In₂OSc₆ in Fm3̄m | TM | density of states within about 0.2 eV of the Fermi energy 1.097 states/eV per atom
AlN₂Sc in R3̄m, at 5 GPa | DFT (PBEsol) (remark: without LO-TO splitting) | highest phonon wavenumber at q = 0 (without LO–TO splitting) 698 cm-1
BeTe₂Zn in Pmc2₁ | HSE06 hybrid DFT | calculated E_gap 2.48 eV
AsMoP in C2/m | r2SCAN+SOC | cell volume per atom 15.7 Å^3/atom
MnPt5 in P4/mmm | r2SCAN meta-GGA (remark: not the ground state) | magnetic moment per atom 0.58 Bohr magnetons per atom
BaIrRh in Imma | HSE06 hybrid DFT | calculated E_gap 0.00 eV
Sc3SbBi2 in P-3m1 | r2SCAN meta-GGA | cell volume per atom 26.6 Å^3/atom
Pt₂S₃Se₃Zr in P3m1 | HSE06+D3(BJ) (remark: doubtful: the gap is so narrow that the bands may be crossed or inverted) | calculated E_gap 0.08 eV